Calculated properties

1. (100)-oriented K$_2$NaScF$_6$ surface (I4/m), 8.9 Å thick film: hybrid DFT (HSE06) electron affinity 1.43 eV
2. CaPtPdGa2 (P4/nmm), neutral Ga-on-Ca antisite, 30-atom cell: hybrid DFT (HSE06) electronic DOS in a window of about ±0.4 eV centered on the Fermi energy 0.332 states/eV per atom
3. SnPbS$_2$ (Pmmm), neutral Vac$_{\mathrm{S}}$ (next to 6 Pb), 24-atom supercell, elemental reference states: vdW-DF-cx (remark: doubtful: it includes the strain energy of another functional's geometry) defect formation energy 2.47 eV
4. Ag$_3$Zn$_4$Al$_4$ (P-1): DFT (PBEsol) (remark: without LO-TO splitting) top zone-centre optical mode 302 1/cm
5. CdZn$_2$Se$_3$ (I-4m2), neutral Cd$_{\mathrm{i}}$, simulation box of 30 atoms: hybrid DFT (HSE06) maximum atomic displacement in the host lattice 0.250 Å
6. CdInGaSiAs$_4$ (I-4): hybrid DFT (HSE06) Debye temperature from elastic constants 302.8 K
7. MoPt5 (Cmmm): MACE-MPA-0 (machine-learned potential) (remark: without LO-TO splitting) top zone-centre optical mode 171 1/cm
8. Sc4InS2 (Cmcm), neutral In vacancy, 28-atom cell, from the pure elements: DFT (PBEsol) (remark: doubtful: it relaxed to a cell whose proportions differ from the given one's by over 8%) defect formation energy 2.26 eV
9. Fr3RbAg4 (Pmmm): DFT (r2SCAN) calculated electronic band gap 0.00 eV
10. (110)-oriented Cs$_2$KNiF$_6$ surface (Fm-3m), 9.4 Å thick film: hybrid DFT (HSE06) net spin moment 0.17 μ_B/atom
11. ceria (ceric oxide) (Fm-3m), neutral Ce$_{\mathrm{i}}$, simulation box of 24 atoms: PBEsol+SOC (remark: doubtful: the moment doesn't fit the electron count, so bands are partly filled on this k-mesh) net magnetic moment of the simulation cell (spin only) 3.708 Bohr magnetons, largest atomic spin magnetic moment 0.784 Bohr magnetons, largest single-atom μ$_{orb}$ (magnitude) 0.373 Bohr magnetons
12. HfZrIr2Sb2 (P-42m): HSE12s+SOC volume per atom 21.2 A^3/atom
13. (001)-oriented Cs$_2$MgCl$_4$ surface (I4/mmm), 8.4 Å thick film: MS-PBEl surface energy γ 0.05 J/m2
14. (001)-oriented Hf$_2$Ti$_2$N$_3$ surface (C2/m), 5.1 Å thick film: optB88-vdW (remark: doubtful: it includes the strain energy of another functional's geometry) surface energy γ 2.40 J/m2
15. CaAu$_8$Al$_4$ (C2/m): hybrid DFT (HSE06) electronic DOS in a window of about ±0.4 eV centered on the Fermi energy 0.259 states/eV per atom
16. Mn$_3$Co$_2$Pt$_2$Ni$_5$ (Pm), neutral Co$_{\mathrm{Mn}}$ (next to 4 Co, 4 Ni and 4 Pt), simulation box of 24 atoms: optPBE-vdW electronic DOS in a window of about ±0.4 eV centered on the Fermi energy 1.206 states/eV per atom, spin polarisation in the vicinity of the Fermi level -20.67 %, net magnetic moment of the simulation cell (spin only) 32.32 Bohr magnetons, largest atomic spin magnetic moment 3.347 Bohr magnetons